* Y2Sc2InN5 (C2/m), (100) surface, 9.5 Å film: DFT-r2SCAN work function 3.40 eV
* tantalum digermanide (0001) (P6222), 4.5 Å thin film: DFT-PBE work function 4.20 eV